Calculated properties

Calculations on Al₄PAsSb₂ in Amm2 with DFT-PBEsol yield a ΔE_f of -0.26 eV/atom. With DFT-PBEsol, we obtain for V2SnWS8 in Pmm2 (remark: doubtful: it includes the strain energy of another functional's geometry) a ΔE_f of -0.65 eV/atom. With PET-OMAD-S (machine-learned potential), we obtain for Zn₂PtPdIr₂Ca₄ in Cm a ΔE_f of -0.57 eV/atom. With r2SCAN+rVV10, we obtain for WMn₃B₈ in Fmmm a ΔE_f of -0.27 eV/atom. Calculations on BeCsP in P4/nmm with DFT-r2SCAN yield a ΔE_f of -0.43 eV/atom. With r2SCAN+rVV10, we obtain for Al₂BeTe₄ in I4̄ a ΔE_f of -0.51 eV/atom. With DFT-r2SCAN, we obtain for Rh₆NbHf in P4/mmm a ΔE_f of -0.69 eV/atom. Calculations on MoTa₂Se₄Te₂ in P3m1 with DFT (LDA) (remark: doubtful: it includes the strain energy of another functional's geometry) yield a ΔE_f of -0.60 eV/atom. Calculations on RhMoTa₂ in P4/mmm with DFT-PBEsol yield a ΔE_f of -0.33 eV/atom. With DFT-PBEsol, we obtain for IrRh3 in Pmmm a ΔE_f of -0.01 eV/atom. Calculations on In₂ScAg₃Te₆ in C2 with DFT-PBEsol yield a ΔE_f of -0.33 eV/atom. With DFT-PBEsol, we obtain for SiWO₅ in C2/c a ΔE_f of -2.43 eV/atom.